Rb2C2O4 (space group Pbam) by an optimally tuned hybrid (PBE-based, with a spin-orbit correction) → calculated direct–fundamental bandgap difference (optimally tuned hybrid functional) 0.00 eV
Rb2ZrS3 (space group Cmcm) by an optimally tuned hybrid (PBE-based, with a spin-orbit correction) → calculated direct–fundamental bandgap difference (optimally tuned hybrid functional) 0.00 eV
barium zirconium oxide (BaZrO3) (space group Imma) by an optimally tuned hybrid (PBE-based, with a spin-orbit correction) → calculated direct–fundamental bandgap difference (optimally tuned hybrid functional) 0.00 eV
CdSnTeO6 (space group P312) by an optimally tuned hybrid (PBE-based, with a spin-orbit correction) → calculated direct–fundamental bandgap difference (optimally tuned hybrid functional) 0.46 eV
InTeI (space group P3m1) by an optimally tuned hybrid (PBE-based, with a spin-orbit correction) → calculated direct–fundamental bandgap difference (optimally tuned hybrid functional) 0.00 eV
CuC4N3 (space group Cc) by an optimally tuned hybrid (PBE-based, with a spin-orbit correction) → calculated direct–fundamental bandgap difference (optimally tuned hybrid functional) 0.06 eV
CuAu-ordered In0.5Ga0.5P by an optimally tuned hybrid (PBE-based, with a spin-orbit correction) → calculated direct–fundamental bandgap difference (optimally tuned hybrid functional) 0.00 eV
NaAgS (space group P4/nmm) by an optimally tuned hybrid (PBE-based, with a spin-orbit correction) → calculated direct–fundamental bandgap difference (optimally tuned hybrid functional) 0.00 eV